- interstitial hydrogen near the interface between nitrided SiO2 and 4H-SiC(11-20), 2.3 Å from interface 1 in a-SiO2, bonded to 1 N for q = +1 and to 1 Si for q = -1: HSE06 hybrid DFT (remark: one site in one model; its depth differs with its charge; this method missed its lab check) defect level (+1/-1) above EV of 4H-SiC 2.75 eV, thermodynamic charge-transition level ε(+1/-1) below the conduction-band minimum of 4H-SiC 0.39 eV, Et − Ev (+1/-1), a-SiO2 5.29 eV, EC − Et (+1/-1, a-SiO2) 2.18 eV